Calculated properties

the reaction MoO2F2(g) + CH3OH(g) → Mo(s) + CO2(g) + H2O(g) + 2 HF(g) | ωB97M-V with measured sublimation enthalpies (remark: this method missed its lab check) | reaction enthalpy at 298 K: -0.55 eV
reaction Ru(cymene)(chd)(g) + 2 CH3CH2OH(g) → Ru(s) + C6H6(g) + 2 CH3CHO(g) + 5 C2H4(g), chd: 1,3-cyclohexadiene, cymene: p-cymene | ωB97M(2) with measured sublimation enthalpies (remark: the same calculation in ωB97M-V missed its lab check) | reaction enthalpy at 298 K: 4.33 eV